DFT results

Crystal  Space group  System  Method  Remark  E_surf [J/m2]
dicesium oxide(11-20) surface  R-3m  6.4 Å thick film  DFT (PBE)  -  0.16
alpha-LiGaO2  R-3m  (11-20) surface, 8.7 Å film  r2SCAN+D4  doubtful: it includes the strain energy of another functional's geometry  1.96
SnGeN2(010) surface  Ima2  3.8 Å thick film  PET-OMat-S (machine-learned potential)  -  0.95
L11 NiCu  R-3m  (10-10) surface, 4.2 Å film  SevenNet-0 (machine-learned potential)  -  1.73
CrTi2Si6(001) surface  C222  6.4 Å thick film  PET-OMat-S (machine-learned potential)  -  1.68
GaAuSeTe(11-20) surface  R3m  4.3 Å thick film  DFT (PBEsol)  -  0.10
potassium hexachloromolybdate(IV)  Fm-3m  (111)-oriented surface, 11.2 Å thick film  PET-OMat-S (machine-learned potential)  -  0.04
orthorhombic SnPd(100) surface  -  12.2 Å thick film  DFT (r2SCAN)  -  1.31